DFT results

* Pb2YSbO6 (111) surface (C2/c, no. 15): r2SCAN meta-GGA ionization potential (IP) 5.6 eV
* BaSiO3 (P212121, no. 19), temperature: 150: r2SCAN meta-GGA c-axis κ_lat at 150 K from first-principles Boltzmann transport (r²SCAN) 1.10 W/mK